First-principles data

Calculations on the (010) face of monoclinic SrCuMnSe$_3$ (P2$_1$/m) (7.8 Å slab) with HISS yield a computed band gap of 0.0 eV.
Calculations on the (110) surface of FePt5 (P4/mmm) (3.9 Å film) with PBEsol+DMFT yield a computed band gap of 0.0 eV.
With r2SCAN+SOC, we obtain for monoclinic ordered Hf$_{0.875}$Ti$_{0.125}$C (C2/m) (remark: doubtful: it includes the strain energy of another functional's geometry) an energy of formation of -1.1 eV/atom.
Calculations on a neutral S vacancy (site 3 of 8) in SnZrNb2S8 (P3m1) (48-atom cell) with HLE17 yield a density of states within about 0.4 eV of the Fermi level of 0.477 states/eV per atom.
With EAM (force field), we obtain for the (11$\bar{2}$0) face of trigonal CoPdNi$_4$ (P3m1) (6.3 Å slab) a surface energy of 1.9 J/m2.
Calculations on the (11$\bar{2}$0) face of rhombohedral MgCu$_2$Se$_2$ (R$\bar{3}$m) (7.8 Å slab) with DFT (r2SCAN) yield an ionization energy of 5.0 eV.
Calculations on Zr$_\text{Ti}$ in trigonal TiNb$_3$C$_2$As$_2$ (P3m1) (1 in every 4 substituted) with DFT (r2SCAN) yield a lattice constant a of 3.322 Å, a lattice constant c of 11.94 Å, a mean distance from the doped site to its 3 nearest neighbours of 2.288 Å and a change in volume per atom of 1.423 %.
Calculations on monoclinic ScCrW$_4$ (Cm) with DFT (r2SCAN) yield a mean distance from Cr to its 12 nearest neighbours of 2.820 Å and a mean distance from W to its 12 nearest neighbours of 2.858 Å.
With DFT (r2SCAN), we obtain for the (110) face of tetragonal MgRh$_3$In$_2$ (P4/mmm) (6.7 Å slab) a work function of 4.5 eV.
With hybrid DFT (HSE06), we obtain for Ni substituting for Mn (3-fold site) in Mn6B2Si (Immm) (1 in 24) (remark: doubtful: it includes the strain energy of another functional's geometry) a substitution energy of -21.5 eV.
With PET-MAD-S 1.6 (machine-learned potential), we obtain for Au$_\text{Bi}$ in rhombohedral Mg$_3$Rh$_3$Bi (R$\bar{3}$m) (1 in every 4 substituted) a substitution energy of 0.1 eV.
Calculations on the (100) face of tetragonal AgHg$_2$AlS$_4$ (I$\bar{4}$2m) (11.5 Å slab) with PET-OMat-S (machine-learned potential) yield a surface energy of 0.3 J/m2.
With mBEEF, we obtain for a neutral H interstitial in NaSrTa2O6 (Cmmm) (30-atom cell) a density of states within about 0.4 eV of the Fermi level of 0.159 states/eV per atom.
With DFT (r2SCAN), we obtain for the (100) face of monoclinic W$_2$P$_3$ (C2/m) (10.4 Å slab) a work function of 5.4 eV.
With PET-MAD-S 1.6 (machine-learned potential), we obtain for a neutral Cd vacancy (next to 2 S and 2 Se) in Cd4SSe3 (Amm2) (32-atom cell, from the pure elements) a defect formation energy of 3.6 eV.
With DFT (r2SCAN), we obtain for Zr$_\text{Ti}$ in tetragonal TiAlN (I$\bar{4}$m2) (1 in every 10 substituted) a substitution energy of 0.1 eV.